Simulation summary

crystal & symmetry & theory & result \\
\hline
Sc$_3$NbN$_4$ & Pm-3m & GGA-PBEsol & formation energy -1.92 eV/atom \\
Ra$_3$PbO & P6$_3$/mmc & r²SCAN+rVV10 & D$_{calc}$ 8.29 g cm⁻³; energy relative to competing phases 26 meV atom⁻¹; E$_{coh}$ per atom 3.60 eV/atom \\